Computed values

Crystal & Symmetry & Method & Sizes of the largest moments within atomic spheres (V) [μB] \\
\hline
VTl$_2$HCl$_6$ & #14 & HSE06 hybrid DFT & 1.75 \\